{"compound": "O dangling bond (backbond to one Ge) near the GeO2-on-Ge(111) interface", "system": "z = 5.3 Å into amorphous GeO2, with z = 0 at interface 2", "method": "HSE06", "remark": "one site in one model; one charge is only metastable; this method missed its lab check; includes rebonding", "energy level above the valence band of germanium for a vertical change of charge state from 0 to -1 [eV]": 0.91, "energy gained by relaxing the defect in charge state -1 from the geometry of charge state 0 [eV]": 1.51, "offset ΔQ of the potential energy minima in the configuration coordinate diagram, 0/-1 [amu^½ Å]": 11.3}